| formula | space group | case | method | remark | result |
|---|---|---|---|---|---|
| Mg-doped polar orthorhombic Hf₀.₂₅Zr₀.₇₅O₂ (Pca2₁) with Mg on 6.25% of cation sites and charge-compensating vacancies on 3.12% of O sites | - | zero external stress, single Zr₂₃Hf₇Mg₂O₆₂ SQS cell, concerted ferroelectric switching by O migration across the cation layers via Pbcm | r²SCAN+rVV10 | - | mean travel of the anions relative to the cations 0.755 Å; effective charge of an anion over its travel -1.99 e |
| amorphous Ta₂O₅ sandwiched between TiN(001) electrodes | - | model's 3 Ta atoms bonded to seven O in the amorphous Ta2O5 in a stack | PBEsol on r²SCAN geometries | atoms' shifts narrowly missed their lab check; one small model of the interface; the shift's zero is unsure by a few tenths of an eV | mean initial-state Ta 4f binding-energy shift (relative to the mean line 3 to 5.5 Å from the metal in the amorphous Ta2O5) 0.35 eV; lowest initial-state Ta 4f binding-energy shift (relative to the mean line 3 to 5.5 Å from the metal in the amorphous Ta2O5) 0.26 eV; highest initial-state Ta 4f binding-energy shift (relative to the mean line 3 to 5.5 Å from the metal in the amorphous Ta2O5) 0.45 eV |
| interstitial H in non-crystalline In-Si oxide of metal ratio In:Si = 5:1 | - | 155-atom model no. 4 | HSE | a learned potential made the glass; not checked against measurements; the RPA puts such levels lower in energy | transition level below conduction band (+1/-1, between each charge's most stable site, counting only the hydride at -1) -1.05 eV |
| hydroxylated α-cristobalite SiO₂(101) with 4.9 single silanols per nm² | - | reaction O-Ni(acac)* + H2S → O-Ni(SH)* + Hacac (co-reactant's ligand exchange; following O-H* + Ni(acac)2 → O-Ni(acac)* + Hacac; the grafted Ni is bonded to one O and one OH of the surface), periodic surface cell, 1.63 nm² | r²SCAN+rVV10 | - | Ni-O distance at the transition state (a bond that the reaction breaks, longer of two) 1.97 Å; lower bound on the transition state's imaginary frequency 355 cm-1 |
| (597) cobalt disilicide surface | - | fluorite structure, unreconstructed, vicinal to (111), terraces terminated by a complete Si-Co-Si trilayer, third most stable edge termination in PBEsol at mid-range chemical potentials, lowest-coordinated atom 4-fold Co, Si deficit of 1 per period relative to bulk plus terraces | r²SCAN+rVV10 on rescaled PBEsol geometries | not checked against measurements | work function 4.92 eV |
| bare tetragonal SrTiO3(001), TiO2-ended | - | ordered monolayer of the thiol C18H38S (R-SH → RS* + H*, R = octadecyl, H* on a surface anion), packing density 3.3 molecules/nm², 1 per supercell | r²SCAN+rVV10 on rev-vdW-DF2 geometries | not checked against measurements | reaction energy per molecule (from the uncoated surface and the gas, negative if favourable) -2.69 eV |
| gas-phase electron-impact dissociative ionization MoCl₅(NH₂) + e⁻ → Cl⁺ + MoCl₄(NH₂) + 2e⁻ | - | - | CCSD(T)//ωB97X-D3(BJ) | not checked against measurements; some of this molecule's thresholds have a large triples correction | thermochemical threshold energy at 0 K 14.12 eV |
| wurtzite Al0.67Sc0.33N with Ca on 2.08% of the cation sites and Si on 2.08% of the cation sites | - | stress-free, one quasi-random Al30Sc16SiCaN48 cell, uniform polarization reversal through the layered hexagonal structure | r²SCAN+rVV10 | not checked against measurements | switching barrier 92.3 meV per formula unit; energy of the reversed state relative to the start, with the dopants left in place 10.2 meV per formula unit; spontaneous polarization (half the charge switched along c) 110.4 μC/cm² |
| hydroxylated anatase TiO2(001), with 4.7 terminal OH per nm² | - | surface Ti atom (bonded to 5 O, and to S of the adsorbate; 1.6 Å below the adsorbate-free surface's top heavy atom) beside intact adsorbed MeSH, coverage 0.78 per nm² | PBEsol ΔSCF on r²SCAN+rVV10 geometries | its lab check passed, but had no case like this; the real surface's full reconstruction is left out; its calibration, in a metal, may not carry over; less sure for a transition metal in a compound | core-level Ti 2p3/2 binding energy (from the vacuum level of the adsorbate-free surface, calibrated to one measured line) 462.87 eV |
| diamond(100)-(2×1) with one H per dimer atom, HCl coverage 3.0 nm⁻² | - | reaction HCl(g) → HCl(surface, split or whole), 1.01 nm^2 surface supercell | r²SCAN+rVV10 | this method missed its lab check on metals; a rebuilt layer, which a real surface needn't reach | mean reaction energy (from zero up to this coverage) 0.11 eV; mean reaction energy (from 2.0 per nm² up to this coverage) -0.28 eV |
| amorphous multicomponent oxide with In, Ga and Zn cations in a mole ratio of 3:1:1 | - | Ga atom (neighbours O at 1.88, 1.99, 2.03 and 2.06 Å; H at 1.58 Å; nearest metal Zn at 2.92 Å; 1.58 Å from the defect) at an O vacancy holding one H (charge +1; as H on metal; the missing O was bonded to 1 In and 2 Ga; nearest metals Ga at 1.9 Å, Ga at 2.2 Å, In at 2.8 Å, In at 3.4 Å and In at 3.5 Å) | LAK on r²SCAN geometries | such values missed their lab check; a learned potential made the glass | quadrupole coupling C_Q of ⁷¹Ga -32.2 MHz; field-gradient asymmetry η 0.42 |
| amorphous Ga-Zn oxide (Ga:Zn = 1:1) | - | O atom (bonded to 1 Ga and 3 Zn at 1.90 to 2.03 Å), defect-free, quenched sample 3 | HSE06 on r²SCAN geometries | such values missed their lab check; a learned potential made the glass | quadrupole coupling C_Q of ¹⁷O 3.07 MHz |
| HfO₂(1̄11) (monoclinic, hydroxylated, 2.3 terminal OH + 2.3 bridging OH + 2.3 H₂O per nm²) | - | N atom (in C8H24N4Ta; bonded to 2 C and Ta; one of 3 alike) of the adsorbed product of the step O-H* + Ta(NMe2)5 → O-Ta(NMe2)4* + HNMe2, 0.76 nm⁻² coverage | r²SCAN+rVV10 | the product may have lower forms | bond length N-C 1.46 Å; bond length N-Ta 2.02 Å; height above the adsorbate-free surface's top heavy atom 2.5 Å |
| rutile tin dioxide | - | Sb_Sn-Zn_Sn pair, most stable geometry for each charge state | HSEsol | the supercell may bias an open shell's anisotropy; not checked against measurements | lowest principal value of the elastic dipole (positive if it expands the crystal) (charge +1, Fermi level at the valence band top) -1.8 eV; middle principal value of the elastic dipole (positive if it expands the crystal) (charge +1, Fermi level at the valence band top) -1.3 eV; highest principal value of the elastic dipole (positive if it expands the crystal) (charge +1, Fermi level at the valence band top) -0.6 eV |
| reaction CuCl* → Cu* + Cl* on Al/Cu-terminated θ-CuAl2(101) | - | - | r²SCAN+rVV10//rev-vdW-DF2 | this method puts whole depositions too far uphill | reaction energy (each species adsorbed separately) -0.19 eV |
| free-standing (211) slab of antipolar orthorhombic (Pbca) Hf₀.₅Zr₀.₅O₂ with 5 cation layers | - | hkl for a, b, c = 10.0, 5.2, 5.1 Å, Hf and Zr on alternating planes, lateral lattice relaxed, per-area values on the as-cut area, no adsorbates | r²SCAN+rVV10 | this method missed its lab check | change from the bulk in the spacing between cation layers 1 and 2 (counted from the face with the higher vacuum level) 1.5 %; change from the bulk in the spacing between cation layers 2 and 3 (counted from the face with the higher vacuum level) 1.2 %; change from the bulk in the spacing between cation layers 3 and 4 (counted from the face with the higher vacuum level) 1.2 %; change from the bulk in the spacing between cation layers 4 and 5 (counted from the face with the higher vacuum level) 1.5 % |
| near-interface V_S–H defect in an a-SiO₂/ML MoS₂ stack | - | 1.5 Å from interface 1 in monolayer MoS₂ | HSE06+D3(BJ) | one site in one model | net spin moment (charge state +1) 0.00 μB; length of the H atom's shortest bond, to Mo (charge state +1) 2.037 Å; intrinsic atomic orbital (IAO) charge of the H atom (charge state +1) -0.24 e |
| gas-phase dissociation Hf(NMe2)3(OAc)⁻ → Hf(NMe2)2(OAc) + NMe2⁻ | - | - | ωB97M-V//ωB97X-D3(BJ) | not checked against measurements; the ion is at best metastable | dissociation energy at 0 K 3.51 eV |
| a-InGaZnO₄ (6.9 OH/nm²) | - | band of the O-H stretch of OH bonded to Ga (one mode per cell) at the reacting site after the step O-Si(SiCl3)Cl2* + H2O → O-Si(SiCl3)Cl(OH)* + HCl (earlier: Si2Cl6 binds at O-H and loses Cl as HCl; SiCl3 = trichlorosilyl), supercell cross-section 1.2 nm² | GGA-PBEsol | such values missed their lab check in r2SCAN+rVV10; one small patch, and a learned potential made the glass; another conformer than in r2SCAN+rVV10; the product may have lower forms | harmonic wavenumber 3696 cm-1 |
| Cu substituting for Si at the (114)[1-10] symmetric tilt grain boundary in C11b MoSi2 | - | one solute atom per 0.81 nm² | GGA-PBEsol | not checked against measurements | segregation energy from a substitutional site in bulk MoSi2 (negative if bound) (most stable site) -1.29 eV |
| wurtzite ZnO with Cd on 8.33% of the cation sites | - | (0001) film at 0% biaxial strain, one quasi-random Zn44Cd4O48 cell | HSE06 on r²SCAN+rVV10 geometries | this method missed its lab check | computed band gap (counting any defect levels) 2.35 eV |
| 4H-silicon carbide | P6₃mc, no. 186 | As_Si-Vac_Si pair, Si(k) and Si(k) sites, total magnetization 2 μ_B (q = -1) and 1 μ_B (q = -2) | HISS | the spin is unsure; this method missed its lab check | transition level above valence band (-1/-2) 2.68 eV; transition level below conduction band (-1/-2) 1.00 eV |
| single Mg atom adsorbed on clean RuO₂(110) | - | no reaction with the surface | GGA-PBEsol | the same calculation in r2SCAN+rVV10 missed its lab check; the slab's magnetism may be an artefact | binding energy against the free atom (positive if bound) 3.01 eV |
| an O vacancy near the interface of HfO2 on Si(001) | - | 1.1 Å into the amorphous HfO2 from interface 1, the upper (001) face of Si against HfO2, total charge 0, reaction: the O vacancy + H2 → 2 H on its cations | RPBE | one path at one site in one model; the bonds that change differ from those named; more than one step, with one saddle converged; not checked against measurements | reverse barrier 0.99 eV |